Computed values

Co2Ni3Pt4 (C2/m) by r²SCAN → Co 3d orbital occupancy per atom 7.6, DOS-weighted average of E − E<sub>F</sub> over occupied Co 3d states -2.94 eV, Ni 3d orbital occupancy per atom 8.7, DOS-weighted average of E − E<sub>F</sub> over occupied Ni 3d states -2.17 eV, Pt 5d orbital occupancy per atom 9.0, DOS-weighted average of E − E<sub>F</sub> over occupied Pt 5d states -3.77 eV
cubic CaRh<sub>4</sub>Sb<sub>12</sub> (Im-3) by r²SCAN → closest Rh–Sb contact distance 2.64 Å, closest Ca–Sb contact distance 3.49 Å
Pu2C2Cl (C2/c) by r²SCAN → Pu-site μ<sub>spin</sub> magnitude (incl. SOC) 4.08 μB
triclinic Ti<sub>3</sub>Nb<sub>3</sub>Au (P-1) by r²SCAN → net magnetization 0.09 μB per atom